At the HSE06 on r2SCAN geometries level, an O atom (neighbours Ga at 1.87 Å (which has 4 O), Ga at 1.88 Å (4 O), Zn at 2.01 Å (3 O); 2.83 Å from the defect) at an O vacancy (charge +1; the missing O was bonded to 1 In and 3 Zn; nearest metals In at 1.6 Å, Zn at 1.9 Å, Zn at 2.3 Å, Zn at 2.4 Å and Ga at 3.6 Å) in InGaZnO4 (amorphous, quench rate = 270 K/ps) (remark: not checked against measurements; a learned potential made the glass; this form is never the stable one in HSE06) shows an isotropic ¹⁷O hyperfine constant a_iso of -38.8 MHz, a smallest-magnitude principal value of the ¹⁷O hyperfine tensor of -26.7 MHz, an intermediate-magnitude principal value of the ¹⁷O hyperfine tensor of -26.8 MHz and a largest-magnitude principal component of the oxygen-17 hyperfine interaction of -62.9 MHz.
According to HSE06 on r2SCAN geometries, an O atom (neighbours Zn at 1.95 Å (which has 4 O), In at 2.16 Å (5 O), In at 2.17 Å (5 O); 3.26 Å from the defect) at an O vacancy holding one H (charge 0; as H on metal; the missing O was bonded to 1 In, 1 Ga and 2 Zn; nearest metals In at 2.0 Å, In at 2.0 Å, Zn at 2.1 Å, Ga at 2.6 Å and Zn at 3.3 Å) in amorphous In-Ga-Zn oxide (In:Ga:Zn = 1:1:2) (remark: not checked against measurements; a learned potential made the glass; it may ionize in a larger cell; this form is never the stable one in HSE06) has an isotropic ¹⁷O hyperfine constant a_iso of -89.0 MHz, a smallest-magnitude principal value of the ¹⁷O hyperfine tensor of -81.0 MHz, an intermediate-magnitude principal value of the ¹⁷O hyperfine tensor of -81.0 MHz and a largest-magnitude principal component of the oxygen-17 hyperfine interaction of -106 MHz.
According to HSE06 on r2SCAN geometries, an O atom (neighbours Ga at 1.88 Å (which has 4 O), Ga at 1.88 Å (4 O), In at 2.16 Å (5 O); 2.19 Å from the defect) at an O vacancy (charge +1; the missing O was bonded to 1 In and 2 Ga; nearest metals Ga at 1.8 Å, Ga at 1.9 Å, In at 2.2 Å, Ga at 3.0 Å and Ga at 3.2 Å) in amorphous phase of In-Ga-Zn-O with 1:4:1 cation stoichiometry (remark: not checked against measurements; a learned potential made the glass; this form is never the stable one in HSE06) has an isotropic ¹⁷O hyperfine constant a_iso of -69.0 MHz, a smallest-magnitude principal value of the ¹⁷O hyperfine tensor of -49.0 MHz, an intermediate-magnitude principal value of the ¹⁷O hyperfine tensor of -50.0 MHz and a largest-magnitude principal component of the oxygen-17 hyperfine interaction of -109 MHz.
At the DFT (r2SCAN) level, an O atom (neighbours Ga at 1.89 Å (which has 3 O), In at 2.21 Å (5 O), In at 2.29 Å (6 O), In at 2.37 Å (6 O); 2.66 Å from the defect) at an O vacancy (charge +1; the missing O was bonded to 3 In and 1 Ga; nearest metals Ga at 1.9 Å, In at 2.1 Å, In at 2.4 Å, In at 2.5 Å and In at 3.7 Å) in a-In-Ga-O (cation ratio In:Ga = 3:1) (remark: not checked against measurements; a learned potential made the glass; this form is never the stable one in HSE06) shows an isotropic ¹⁷O hyperfine constant a_iso of -55.9 MHz, a smallest-magnitude principal value of the ¹⁷O hyperfine tensor of -44.5 MHz, an intermediate-magnitude principal value of the ¹⁷O hyperfine tensor of -44.7 MHz and a largest-magnitude principal component of the oxygen-17 hyperfine interaction of -78.5 MHz.
According to DFT (r2SCAN), an O atom (neighbours Ga at 1.87 Å (which has 4 O), Ga at 1.88 Å (3 O), In at 2.24 Å (5 O); 3.18 Å from the defect) at an O vacancy (charge +1; the missing O was bonded to 2 In and 1 Ga; nearest metals Ga at 1.9 Å, In at 2.1 Å, In at 2.4 Å, Ga at 3.0 Å and Ga at 3.4 Å) in amorphous In-Ga oxide (In:Ga = 1:2) (remark: not checked against measurements; a learned potential made the glass; this form is never the stable one in HSE06) has an isotropic ¹⁷O hyperfine constant a_iso of -34.4 MHz, a smallest-magnitude principal value of the ¹⁷O hyperfine tensor of -22.4 MHz, an intermediate-magnitude principal value of the ¹⁷O hyperfine tensor of -22.7 MHz and a largest-magnitude principal component of the oxygen-17 hyperfine interaction of -58.2 MHz.
According to LAK on r2SCAN geometries, an O atom (neighbours Ga at 1.87 Å (which has 3 O), Ga at 1.88 Å (4 O), In at 2.16 Å (5 O); 2.95 Å from the defect) at an O vacancy holding one H (charge 0; as H on metal; the missing O was bonded to 3 Ga; nearest metals Ga at 1.9 Å, Ga at 1.9 Å, Ga at 2.5 Å, Ga at 3.3 Å and Ga at 3.3 Å) in amorphous In-Ga-Zn oxide (In:Ga:Zn = 1:3:2) (remark: not checked against measurements; a learned potential made the glass; this form is never the stable one in HSE06) has an isotropic ¹⁷O hyperfine constant a_iso of -85.0 MHz, a smallest-magnitude principal value of the ¹⁷O hyperfine tensor of -69.0 MHz, an intermediate-magnitude principal value of the ¹⁷O hyperfine tensor of -69.0 MHz and a largest-magnitude principal component of the oxygen-17 hyperfine interaction of -116 MHz.
At the HSE06 on r2SCAN geometries level, an O atom (neighbours Zn at 1.95 Å (which has 4 O), Zn at 1.98 Å (5 O), Zn at 2.03 Å (4 O), In at 2.17 Å (5 O); 2.93 Å from the defect) at an O vacancy (charge +1; the missing O was bonded to 1 In, 1 Ga and 2 Zn; nearest metals Ga at 1.6 Å, In at 2.1 Å, Zn at 2.2 Å, Zn at 2.9 Å and Zn at 2.9 Å) in amorphous phase of In-Ga-Zn-O with 5:1:6 cation stoichiometry (remark: not checked against measurements; a learned potential made the glass; it may ionize in a larger cell; this form is never the stable one in HSE06) shows an isotropic ¹⁷O hyperfine constant a_iso of -55.3 MHz, a smallest-magnitude principal value of the ¹⁷O hyperfine tensor of -41.3 MHz, an intermediate-magnitude principal value of the ¹⁷O hyperfine tensor of -41.6 MHz and a largest-magnitude principal component of the oxygen-17 hyperfine interaction of -83.0 MHz.